LDA predicts that an Ag₂CdGeSe₃Te(0 1 0) slab in Cm (12.6 Å thin film) (remark: doubtful: it includes the strain energy of another functional's geometry) has a γ_surf of 0.5 J/m².
r²SCAN predicts that a LuPb₂(1 0 1) slab in I4/mmm (10.9 Å thin film) has a γ_surf of 0.7 J/m².
r²SCAN gives a TaNbNi₂Al₄(0 1 0) slab in Cm (3.8 Å thin film) a γ_surf of 1.7 J/m².
optB88-vdW gives a CaLa₂Ir(11-20) slab in R-3m (8.3 Å thin film) (remark: doubtful: it includes the strain energy of another functional's geometry) a γ_surf of 1.0 J/m².
PBEsol gives a NbPt₂(1 1 0) slab in I4/mmm (4.8 Å thin film) a γ_surf of 1.9 J/m².
PBEsol gives a TiCuSb(1 0 0) slab in I4/mmm (11.6 Å thin film) a γ_surf of 1.4 J/m².
LDA gives the (10-10) surface of La2Cu6P3 in P-62m (18.5 Å film) (remark: doubtful: it includes the strain energy of another functional's geometry) a γ_surf of 1.1 J/m².
MACE-MPA-0 (machine-learned potential) gives the (010) surface of CaMg3Zn in P21/m (4.3 Å film) a γ_surf of 0.7 J/m².
rMS-RPBEl predicts that a Mg₂La₈In(0 0 1) slab in C2/m (15.2 Å thin film) (remark: doubtful: it includes the strain energy of another functional's geometry) has a γ_surf of 0.9 J/m².
MS0 gives an Y₃Ir₂AgIn₃(10-10) slab in P-62m (19.7 Å thin film) (remark: doubtful: it includes the strain energy of another functional's geometry) a γ_surf of 1.4 J/m².
HSE06 gives an Al₂Se₃(1 1 0) slab in Imm2 (14.5 Å thin film) a γ_surf of 0.4 J/m².
SOGGA gives a Hg₄ZnS₅(1 0 0) slab in I-4m2 (6.1 Å thin film) (remark: doubtful: it includes the strain energy of another functional's geometry) a γ_surf of 0.3 J/m².